Calculated properties

r2SCAN meta-GGA run on Pd8SiAs2 (C2/m) finished: V_zz at the Si nucleus = 1.97 ×10²¹ V/m², EFG asymmetry parameter η at the Si site = 0.76, V_zz at the As nucleus = 3.14 ×10²¹ V/m², EFG asymmetry parameter η at the As site = 0.63, modulus of the arsenic nuclear quadrupole coupling e²Qq/h = 23.6 MHz, max. NQR freq. (As) = 12.6 MHz
r2SCAN meta-GGA run on Cs2RbAl3F12 (R-3m) finished: V_zz at the Cs nucleus = -6.41 ×10²¹ V/m², EFG asymmetry parameter η at the Cs site = 0.00, modulus of the cesium nuclear quadrupole coupling e²Qq/h = 0.532 MHz, max. NQR freq. (Cs) = 0.114 MHz, V_zz at the Rb nucleus = 1.12 ×10²¹ V/m², EFG asymmetry parameter η at the Rb site = 0.00
r2SCAN meta-GGA run on HfRh5Zn4 (P4/mmm) finished: V_zz at the Hf nucleus = 6.17 ×10²¹ V/m², EFG asymmetry parameter η at the Hf site = 0.00, modulus of the hafnium nuclear quadrupole coupling e²Qq/h = 503 MHz, max. NQR freq. (Hf) = 108 MHz
r2SCAN meta-GGA run on KSr2F6 (Immm) finished: V_zz at the K nucleus = 4.13 ×10²¹ V/m², EFG asymmetry parameter η at the K site = 0.29, modulus of the potassium nuclear quadrupole coupling e²Qq/h = 6.03 MHz, max. NQR freq. (K) = 3.06 MHz, V_zz at the Sr nucleus = -2.39 ×10²¹ V/m², EFG asymmetry parameter η at the Sr site = 0.25